First-principles data

When Al(C₂H₅)₂Br on Al-terminated ZrAl₃(110) with the ZrAl₃-type (D0₂₃) structure is calculated with detailed balance with unit sticking on optB88-vdW//rev-vdW-DF2 (remark: the same calculation in rev-vdW-DF2 missed its lab check on binding energies; some starts fell apart, so it may be short-lived), the log10 k_des (s⁻¹) at 200 °C is 0.5, the log10 k_des (s⁻¹) at 300 °C is 3.5 and the log10 k_des (s⁻¹) at 400 °C is 5.5.